Computed values

| crystal | system | method | remark | result |
|---|---|---|---|---|
| alpha-cristobalite SiO2 (101) surface bearing 4.9 F per square nanometre | ligand transfer F* + HI → I* + HF, which hands I to a top Si atom (originally bonded to 3 O and 1 F), 1.63 nm² cell | transition-state theory on HSE06-D3(BJ)//r2SCAN+rVV10 | r2SCAN+rVV10 missed its lab check on barriers | log10 of the rate of crossing the barrier in s⁻¹ (from the gas at 1 Torr, per free site, 150 °C) -17.7; log10 of the rate of crossing the barrier in s⁻¹ (from the gas at 1 Torr, per free site, 250 °C) -13.9; log10 of the rate of crossing the barrier in s⁻¹ (from the gas at 1 Torr, per free site, 350 °C) -11.2; log10 of the rate constant of crossing the barrier in s⁻¹ (from the adsorbed state, 150 °C) -11.6; log10 of the rate constant of crossing the barrier in s⁻¹ (from the adsorbed state, 250 °C) -7.1; log10 of the rate constant of crossing the barrier in s⁻¹ (from the adsorbed state, 350 °C) -4.2 |
| Cl/Si(001)-(2×1) with rebonded SB-type steps | reaction SiH4(g) + Cl* → SiH3* + HCl(g) (exchange with a surface group; the two bonds swap partners) at a surface Si atom that is rebonded to a step, 4.73 nm² cell | transition-state theory on r2SCAN+rVV10 | not checked against measurements | log10 of the rate of crossing the barrier in s⁻¹ (from the gas at 1 Torr, per free site, 400 °C) -8.8; log10 of the rate of crossing the barrier in s⁻¹ (from the gas at 1 Torr, per free site, 600 °C) -6.0; log10 of the rate of crossing the barrier in s⁻¹ (from the gas at 1 Torr, per free site, 800 °C) -4.1; log10 of the rate of crossing the barrier in s⁻¹ (from the gas at 1 Torr, per free site, 1000 °C) -2.8; log10 of the rate constant of crossing the barrier in s⁻¹ (from the adsorbed state, 400 °C) -1.1 |